Calculated properties

Crystal & Space group & Functional & Remark & Highest phonon wavenumber at q = 0 (without LO–TO splitting) [1/cm] \\
\hline
Hf$_{2}$N$_{4}$RuZr & P$\bar{6}$m2 & PBEsol & without LO-TO splitting & 636 \\